{"compound": "wurtzite HgTe", "space_group": "P63mc", "system": "started as Cmc21", "experiment": "HgTe (F-43m): shear modulus 14.6 GPa (290 K, Hill average from single-crystal stiffnesses), Young's modulus 39.4 GPa (290 K, Hill average from single-crystal stiffnesses)", "method": "optB88-vdW", "shear modulus (VRH average) [GPa]": 9.73, "E_VRH [GPa]": 27.19, "elastic stiffness c33 [GPa]": 72.44, "elastic stiffness c44 [GPa]": 8.35, "energy relative to wurtzite [meV/atom]": 0.00, "polycrystalline shear wave velocity [km s⁻¹]": 1.143}
{"compound": "Mg₂GeBr₆", "system": "ultrathin sheet", "method": "DFT-PBEsol", "ionization energy [eV]": 6.38}
{"compound": "Zr2Nb6C3N5", "space_group": "P3m1", "system": "-1.5% biaxial strain in the (0001) plane", "method": "DFT-PBE", "volume [Å³/atom]": 11.5}
{"compound": "tetragonal Sr₂HfSnO₆", "space_group": "I4/m", "method": "SevenNet-l3i5 (machine-learned potential)", "volume [Å³/atom]": 13.8}